PET-OMATPES scaled to r2SCAN, in a cluster expansion on structures that the potential relaxed and DFT didn't gives CoZr$_{2}$Si$_{2}$ (space group C2/m) (pair: Co Si) (remark: or higher) a disordering temperature by a learned potential's cluster expansion, scaled to DFT of 4000 K and a temperature of full disorder by a learned potential's cluster expansion, scaled to DFT of 4000 K.
PET-MAD scaled to r2SCAN+rVV10, in a cluster expansion on structures that the potential relaxed and DFT didn't gives InAgSeS (space group I2$_{1}$2$_{1}$2$_{1}$) (pair: Ag In) a disordering temperature by a learned potential's cluster expansion, scaled to DFT of 1910 K, a temperature of full disorder by a learned potential's cluster expansion, scaled to DFT of 1950 K, a share of antisites at 1000 K by a learned potential's cluster expansion, scaled to DFT of 0.0 % and an ordering energy by a learned potential's cluster expansion, scaled to DFT of 95 meV per atom.